ilmenite-type ZnGeO3 in R-3 | HSE06 hybrid DFT | volume 10 Å³ per atom
La₃N₁₁Si₆ in P4bm, tetragonal, site: La1 | r2SCAN+U ΔSCF, scaled to measurement | estimated energy of Ce³⁺'s lowest 4f-5d absorption 2.75 eV
La₃O₂₄Ru₄Sr₅Ta₄ in P1, triclinic | r2SCAN meta-GGA | volume 13 Å³ per atom
O₄₈PoTe₁₂W₃ in P1̄, triclinic, temperature: 300, carriers: electrons, doping: 19 | AMSET in r2SCAN | mobility of electrons at 300 K by AMSET 12 cm²/(V s) | Seebeck coefficient with 10¹⁹ electrons per cm³ at 300 K by AMSET -265 μV/K | peak power factor with electrons at 300 K by AMSET 2.2 μW/(cm K²)
Ge₃Ru₄ in I4̄3d, cubic | r2SCAN meta-GGA | formation energy 0.1 eV per atom
Co6Sn2B in Fm-3m | r2SCAN meta-GGA | density 9.38 g/cm³ | energy above competing phases 153 meV/atom | cohesive energy 4.47 eV/atom | states at Fermi level 0.61 per eV per atom
SrGeN2 in I-42d | DFT (PBEsol) | formation energy -0.7 eV per atom
GaNa₁₀P₆Ta in P2₁, monoclinic | r2SCAN meta-GGA | formation energy -0.6 eV per atom
NiS₈V₄ in C2/m, monoclinic, neutral Vac_{V}, V-rich conditions | r2SCAN meta-GGA | formation energy 4.2 eV
TcSi2 in I4/mmm | r2SCAN meta-GGA | density 6.61 g/cm³ | energy above competing phases 168 meV/atom | cohesive energy 5.55 eV/atom | states at Fermi level 0.47 per eV per atom
MnS₆Ta₃ in Cmc2₁, orthorhombic | r2SCAN+rVV10 | formation energy -1.2 eV per atom
Ba₃O₁₄ in C2/m, monoclinic | r2SCAN+rVV10 | largest atomic moment 0.56 μB | magnetisation 0.00 T | lead of parallel spins over the best other order -16 meV per magnetic atom